Calculated properties

Within RPBE on r²SCAN+rVV10 geometries, a short-circuited Ru(0001)/wurtzite Al<sub>0.67</sub>Sc<sub>0.33</sub>N(0001)/Ru(0001) capacitor (8 cation planes thick, ordered alloy with zigzag chains of the rarer cation, hcp Ru strained to fit the film, abrupt single-domain model, with 2/3 N added for each outermost cation at its top interface, at the bottom electrode) (remark: the same calculation in r2SCAN+rVV10 missed its lab check; includes any change in the interface's bonding) is found to have an electron barrier with polarization pointing away from the electrode minus that with it pointing toward the electrode of -0.18 eV.